AsB<sub>3</sub>P<sub>2</sub> in I-4m2
functional: r2SCAN meta-GGA
electron effective mass m*: 0.32 m_e

BGaIn<sub>2</sub>N<sub>4</sub> in Pm
functional: DFT-LDA
electron effective mass m*: 0.16 m_e